1. amorphous oxide with a metal composition of In:Ga:Zn = 3:2:1, O atom (bonded to 2 In and 2 Ga; 2.93 Å from the defect) at interstitial H (charge -1; as H on metal; nearest metals Ga at 1.5 Å, In at 2.3 Å, Ga at 3.4 Å, Ga at 3.7 Å and Zn at 3.8 Å): r²SCAN (remark: not checked against measurements; a learned potential made the glass; usually not the lowest form at this charge; includes a lasting rearrangement of the glass; without the cell's charged background, about 0.2 eV higher per unit of positive charge; with the core hole its sign may differ) initial-state O 1s binding-energy shift (relative to its element's mean in the defect-free film) 0.53 eV, initial-state O 1s binding-energy shift (relative to the same atom without the defect) 0.19 eV